Calculated properties

ordered Ga0.5AlIn0.5O3 (R3) by SevenNet-l3i5 (machine-learned potential) -> Hill shear modulus 91.90 GPa, modulus of elasticity (Hill average) 238.5 GPa, C11 356.1 GPa, C12 162.0 GPa, C13 106.8 GPa, C33 315.2 GPa
magnesium iron fluoride Mg3FeF8 (Cmmm) by DFT-PBE -> maximum site-projected spin moment 3.845 μ_B
α-Si3N4, neutral missing N atom (v(N)) (site 4 of 4), Si-rich environment, 28 atoms per supercell by DFT-r2SCAN (remark: doubtful: it includes the strain energy of another functional's geometry) -> ΔE_f 4.2 eV
stishovite (SiO2) (P4_2/mnm) by DFT-PBE -> lattice constant a 4.238 Å, unit-cell parameter c 2.691 Å, density ρ 4.128 g/cc, ⟨d_NN⟩ 1.774 Å, shortest nearest-neighbor distance 1.774 Å; vs observed: a = 4.178 Å (stishovite, 296 K, X-ray diffraction), density 4.29 g/cm³ (stishovite, from X-ray cell)
strontium zinc tungsten oxide Sr2ZnWO6 (P2_1/c), (010) facet, 11.2 Å slab by CHGNet 0.3.0 (machine-learned potential) -> surface energy γ 0.9 J/m²
BeO (P42/mnm), Ga substituting for Be, 1 in 16 by DFT (LDA) (remark: doubtful: the moment doesn't fit the electron count, so bands are partly filled on this k-mesh) -> total magnetic moment per cell 0.698 μ_B, maximum site-projected spin moment 0.185 μ_B
SiSSe, isolated sheet by HSE06@PBE -> calculated energy gap 1.4 eV
ordered Hf0.5Ti0.5O2 (Pmc2_1), Ti-site Nb (Nb(Ti)), 1-in-4 replacement by DFT-PBEsol (remark: doubtful: the moment doesn't fit the electron count, so bands are partly filled on this k-mesh) -> total magnetic moment per cell 0.555 μ_B, maximum site-projected spin moment 0.145 μ_B
(110) SiCO4 surface (C222_1), 9.0 Å slab by DFT-r2SCAN -> conduction band minimum below the vacuum level 4.2 eV
CuPt-ordered Ga0.5Al0.5As (R3m) by GLLB-SC -> calculated minimum direct band gap 1.496 eV
Co (Fd-3m), (111) surface, 5.6 Å film by DFT-PBE -> net spin moment 1.8 μB per atom
ordered Sc0.5Al0.5N (Pmmm), neutral missing N atom (v(N)) (next to 2 Al and 4 Sc), biaxial ε_∥ = +1.6% in (100) ({110} in cubic indices), 64 atoms/cell by DFT-PBEsol -> average outward relaxation of the first-neighbor shell around the defect 0.066 Å, largest displacement of a host atom 0.127 Å